Calculations on a surface N atom (bonded to 2 H and Si, and to Hf of the adsorbate; 0.1 Å below the adsorbate-free surface's top heavy atom) beside the adsorbed product of the step N-H* + Hf(NEtMe)4 → N-Hf(NEtMe)3* + HNEtMe on (2×1)-reconstructed Si(100) surface with one Si–NH₂ and one Si–H per dimer, all Si–NH₂ on the same side of the row (coverage 0.85 per nm²) with HSE06 ΔSCF on r²SCAN+rVV10 geometries (remark: its lab check passed, but had no case like this; the product may have lower forms) yield a N 1s binding energy (referenced to the vacuum level of the adsorbate-free surface, calibrated to one measured line) of 403.05 eV. Calculations on the gas-phase dissociative ionization e⁻ + AsFBr2 → AsFBr⁺ + Br + 2 e⁻ with PBE0-D3(BJ)//ωB97X-D3(BJ) (remark: not checked against measurements) yield a reaction threshold energy from thermochemistry at 0 K of 11.44 eV. With r²SCAN+rVV10, we obtain for polar orthorhombic (Pca21) Hf₀.₅Zr₀.₅O₂ with Zn on 9.38% of the cation sites and compensating vacancies on 4.69% of the O sites (stress-free, one quasi-random Zr15Hf14Zn3O61 cell) a mean Bader net atomic charge on zinc of 1.37 e, a mean Bader net atomic charge on hafnium of 2.71 e, a mean Bader net atomic charge on zirconium of 2.69 e and a mean Bader net atomic charge on oxygen of -1.35 e. Calculations on NH₃* → NH₂* + H* on the Si-terminated tetragonal MoSi₂(112) surface with harmonic transition-state theory on rev-vdW-DF2 (remark: this method missed its lab check on barriers) yield a log10 of the forward rate coefficient in s⁻¹ at 200 °C of 5.0, a log10 of the forward rate coefficient in s⁻¹ at 300 °C of 6.3, a log10 of the forward rate coefficient in s⁻¹ at 400 °C of 7.2, a log10 of the site-normalized backward rate constant in s⁻¹ at unit coverages, 300 °C of -0.1 and a log10 of the reaction probability per gas-surface collision at 300 °C of -1.7.